Simulation summary

According to PET-MAD-S 1.6 (machine-learned potential), orthorhombic Cu2ZnGeSTe3 (No. 38) has a volume per atom of 25.0 A^3/atom.